Computed values

the study of a defect in HSE06 (with r2SCAN+rVV10's lattice and size correction) predicts that Ta on Ge's site in MgCdGeTe4 [I-4] has a HSE06 depth of the Ta donor level below the CBM of 0.56 eV and a HSE06 depth of the defect's deepest level from the nearer band edge of 0.56 eV.